Crystal	System	Functional	Remark	C_Q(¹⁷O) [MHz]
InGaZnO$_4$ in the amorphous phase	O atom (bonded to 1 In and 2 Ga at 1.83 to 2.10 Å), defect-free, quenched sample 4	r2SCAN with semicore states	such values missed their lab check; a learned potential made the glass	4.79